| compound | space group | case | method | remark | result |
|---|---|---|---|---|---|
| BeHg2Te3 | No. 36 | - | HISS | - | mean electron effective mass 0.10 electron masses |
| Cr4N (010) | No. 43 | 9.2 Å film | LDA | doubtful: it includes the strain energy of another functional's geometry | surface energy 3.43 J/m² |
| TiGeO4 | No. 8 | - | HSE06 | - | lattice constant a 11.82 Å; lattice constant b 3.656 Å; lattice constant c 6.545 Å |
| RbK4F5 | - | (110) thin film, about 11 Å thick ({321} on the underlying cubic axes), with Tl for the outermost K | HISS | - | electron affinity 1.06 eV |
| Hf3TaS4Se4 | No. 8 | neutral Se vacancy (V_Se) (site 4 of 4), 24-atom cell, from the pure elements | SCAN+rVV10 | doubtful: it includes the strain energy of another functional's geometry | formation energy 3.89 eV |
| Cd4ZnSTe4 | No. 5 | - | r²SCAN | - | volume 31.7 Å³ per atom |
| Zn2PCl | No. 122 | - | PBEsol | - | density 3.837 g/cm³; mean distance to the nearest neighbour 2.338 Å; lattice constant a 5.477 Å; lattice constant c 11.38 Å; mean distance from Cl to its 4 nearest neighbours 2.561 Å |
| Ga2Al4As3Sb3 | No. 6 | neutral As vacancy (V_As) (site 2 of 3), 24-atom cell, from the pure elements | PBEsol | - | formation energy 3.23 eV |
| Hf2TaS3Se3 | No. 146 | - | rVV10 | - | formation energy -1.27 eV per atom |
| X1-lanthanum monosilicate | - | Hf dopant on a La site (Hf_La) (7-fold site), 1 in 8 | r²SCAN | doubtful: two programs disagree under PBEsol | substitution energy 2.51 eV |
| TiSn3S8 | No. 156 | Cl dopant on a S site (Cl_S) (site 7 of 8), 1 in 24 | LDA | doubtful: it includes the strain energy of another functional's geometry | substitution energy -0.29 eV |
| SnPt2S2Se4 | No. 12 | two-dimensional (2D) nanosheet, 1 layer | TM | - | ionization potential 5.99 eV |
| HfZr7C4N | No. 160 | - | r²SCAN | - | energy of mixing from Hf8C4N and Zr8C4N in the R-3m structure -0.723 meV/atom |
| Ba2SrRu3O9 | No. 166 | - | LDA | doubtful: it includes the strain energy of another functional's geometry | formation energy -2.35 eV per atom |
| La5Ga2Sn | No. 140 | neutral antisite Sn on the La sublattice (Sn_La) (6-fold site), 32-atom cell, from the pure elements | MACE-MPA-0 (machine-learned potential) | - | formation energy -0.29 eV |
| wurtzite-stannite Cu2HgSiSe4 | - | Ca dopant on a Cu site (Ca_Cu), 1 in 8 | r²SCAN | - | lattice constant a 8.237 Å; lattice constant b 6.885 Å; lattice constant c 6.635 Å; mean distance from the doped site to its 4 nearest neighbours 2.795 Å; change in volume per atom 4.379 % |